{"formula": "Zr2CuIn3", "sg": "Cm, #8", "xc": "r2SCAN", "average volume of zirconium atoms by Bader partitioning [Å3]": 17.5, "average volume of copper atoms by Bader partitioning [Å3]": 17.3, "average volume of indium atoms by Bader partitioning [Å3]": 23.5}
{"formula": "Sr3Ni6Sb4As2", "sg": "Immm", "xc": "r2SCAN", "average volume of strontium atoms by Bader partitioning [Å3]": 18.6, "average volume of nickel atoms by Bader partitioning [Å3]": 15.0, "average volume of antimony atoms by Bader partitioning [Å3]": 27.7, "average volume of arsenic atoms by Bader partitioning [Å3]": 21.7}
{"formula": "Zr2RuIr3Si4", "sg": "P-4m2, #115", "xc": "r2SCAN", "average volume of zirconium atoms by Bader partitioning [Å3]": 14.2, "average volume of ruthenium atoms by Bader partitioning [Å3]": 18.4, "average volume of iridium atoms by Bader partitioning [Å3]": 24.5, "average volume of silicon atoms by Bader partitioning [Å3]": 9.2}
{"formula": "La2Rh3GeSi4", "sg": "P-4m2, #115", "xc": "r2SCAN", "average volume of lanthanum atoms by Bader partitioning [Å3]": 20.2, "average volume of rhodium atoms by Bader partitioning [Å3]": 20.5, "average volume of germanium atoms by Bader partitioning [Å3]": 18.4, "average volume of silicon atoms by Bader partitioning [Å3]": 14.8}
{"formula": "CaYGa3O7", "sg": "Cmm2", "xc": "r2SCAN", "average volume of calcium atoms by Bader partitioning [Å3]": 12.9, "average volume of yttrium atoms by Bader partitioning [Å3]": 13.2, "average volume of gallium atoms by Bader partitioning [Å3]": 8.8, "average volume of oxygen atoms by Bader partitioning [Å3]": 15.2}
{"formula": "2Ha-TaSe2", "xc": "r²SCAN+rVV10", "average volume of tantalum atoms by Bader partitioning [Å3]": 13.9, "average volume of selenium atoms by Bader partitioning [Å3]": 26.7}
{"formula": "BaRhSn", "sg": "P4/nmm, #129", "xc": "r2SCAN", "average volume of barium atoms by Bader partitioning [Å3]": 33.1, "average volume of rhodium atoms by Bader partitioning [Å3]": 22.1, "average volume of tin atoms by Bader partitioning [Å3]": 32.2}
{"formula": "CsAuF4", "sg": "Immm", "xc": "r2SCAN", "average volume of cesium atoms by Bader partitioning [Å3]": 33.6, "average volume of gold atoms by Bader partitioning [Å3]": 18.6, "average volume of fluorine atoms by Bader partitioning [Å3]": 15.1}
{"formula": "BaY2MnS5", "sg": "I4/mcm, #140", "xc": "r2SCAN", "average volume of barium atoms by Bader partitioning [Å3]": 25.8, "average volume of yttrium atoms by Bader partitioning [Å3]": 14.4, "average volume of manganese atoms by Bader partitioning [Å3]": 12.7, "average volume of sulfur atoms by Bader partitioning [Å3]": 27.2}
{"formula": "La8RhAg2", "sg": "C2/m, #12", "xc": "r2SCAN", "average volume of lanthanum atoms by Bader partitioning [Å3]": 30.5, "average volume of rhodium atoms by Bader partitioning [Å3]": 32.7, "average volume of silver atoms by Bader partitioning [Å3]": 35.3}
{"formula": "C10H4Br4N2", "sg": "Cc, #9", "xc": "r²SCAN+rVV10", "average volume of carbon atoms by Bader partitioning [Å3]": 9.7, "average volume of hydrogen atoms by Bader partitioning [Å3]": 6.1, "average volume of nitrogen atoms by Bader partitioning [Å3]": 15.0, "average volume of bromine atoms by Bader partitioning [Å3]": 35.9}
{"formula": "NaAcOCl2", "sg": "P4/nmm, #129", "xc": "r2SCAN", "average volume of sodium atoms by Bader partitioning [Å3]": 9.6, "average volume of actinium atoms by Bader partitioning [Å3]": 22.7, "average volume of oxygen atoms by Bader partitioning [Å3]": 13.4, "average volume of chlorine atoms by Bader partitioning [Å3]": 34.1}
{"formula": "PtSc4Se2S", "sg": "P2/m", "xc": "r2SCAN", "average volume of platinum atoms by Bader partitioning [Å3]": 31.2, "average volume of scandium atoms by Bader partitioning [Å3]": 11.0, "average volume of selenium atoms by Bader partitioning [Å3]": 29.4, "average volume of sulfur atoms by Bader partitioning [Å3]": 25.9}
{"formula": "C16H12Ca3N2O16", "sg": "P-1, #2", "xc": "r²SCAN+rVV10", "average volume of calcium atoms by Bader partitioning [Å3]": 11.9, "average volume of carbon atoms by Bader partitioning [Å3]": 7.4, "average volume of oxygen atoms by Bader partitioning [Å3]": 17.8, "average volume of nitrogen atoms by Bader partitioning [Å3]": 12.5, "average volume of hydrogen atoms by Bader partitioning [Å3]": 3.3}
{"formula": "SrPd2Sn", "sg": "R-3m", "xc": "r2SCAN", "average volume of strontium atoms by Bader partitioning [Å3]": 20.4, "average volume of palladium atoms by Bader partitioning [Å3]": 24.8, "average volume of tin atoms by Bader partitioning [Å3]": 26.1}
{"formula": "La4PdCu3", "sg": "Pmm2, #25", "xc": "r2SCAN", "average volume of lanthanum atoms by Bader partitioning [Å3]": 25.8, "average volume of palladium atoms by Bader partitioning [Å3]": 27.7, "average volume of copper atoms by Bader partitioning [Å3]": 23.8}